DFT results

aqueous [Cu(CH4N2O)(H2O)5]²⁺ ion, octahedral, doublet, ligand bound by 1 carbonyl O; ligand, in any protonation state: urea / B3LYP-D4/C-PCM with 12 explicit outer waters / mean bond length from Cu to the ligand's carbonyl O: 2.025 Å / mean bond length ⟨Cu–Ow⟩: 2.178 Å / number of H-bonds donated to outer-shell waters: 11 / number of hydrogen bonds accepted from outer-sphere water molecules: 4